First-principles data

ZnO (space group P63mc) doped with 1.2×10²¹ cm⁻³ Sc (2.78% of the Zn sublattice), periodic neutral impurities, r2SCAN lattice of the undoped host, spin-orbit coupling neglected
functional: HSE06 on r2SCAN geometries
remark: not checked against measurements
electron Fermi energy referenced to the conduction band edge: 1.185 eV

crystalline InGaZnO4 (R3m) containing 7.7×10²⁰ cm⁻³ of substitutional Ta on 6.25% of the Ga positions, crystal with separate Ga and Zn layers, neutral dopants in a periodic supercell, undoped r2SCAN lattice parameters, without SOC
functional: r2SCAN
remark: not checked against measurements
height of the Fermi level above the conduction band bottom in the undoped crystal with the same free-electron density and a uniform neutralising background: 1.423 eV

GaAs:Si (F-43m, N_Si = 8.1×10²⁰ cm⁻³, 3.7% of Ga sites), periodic neutral impurities, r2SCAN lattice of the undoped host, spin-orbit coupling neglected
functional: r2SCAN
remark: not checked against measurements; the sampled k-points may miss some valleys
electron Fermi energy referenced to the conduction band edge: 0.780 eV

heavily Si-doped GaN (P6₃mc) at a doping level of 9.2×10²⁰ cm⁻³ (2.08% of Ga replaced), periodic neutral impurities, r2SCAN lattice of the undoped host, spin-orbit coupling neglected
functional: r2SCAN
remark: not checked against measurements
height of the Fermi level above the conduction band bottom in the undoped crystal with the same free-electron density and a uniform neutralising background: 1.177 eV